{"compound": "Cd2Pb2SSe3", "space_group": "Pm", "method": "DFT-r2SCAN", "remark": "doubtful: it includes the strain energy of another functional's geometry", "energy of formation [eV/atom]": -0.66}